Crystal & Case & Method & Remark & Principal ¹⁷O hyperfine value (smallest in size) [MHz] & Principal ¹⁷O hyperfine value (middle in size) [MHz] & Principal ¹⁷O hyperfine value (largest in size) [MHz] & Core-polarization part of the isotropic ¹⁷O hyperfine coupling [MHz] \\
\hline
θ-Al₂O₃ & Ga_{Al}–Mg_{Al}, charge 0, spin 1/2, on the Al site with 4 O at a mean 1.77 Å and the Al site with 6 O at a mean 1.93 Å, about C1 symmetry, nucleus: O with 3 Al at 1.77 to 1.87 Å, 2.65 Å from the atom with the most spin & HSE06 & HSE06, which gave the structure, may spread the hole too far & -0.06 & 0.09 & -27.1 & 7.22 \\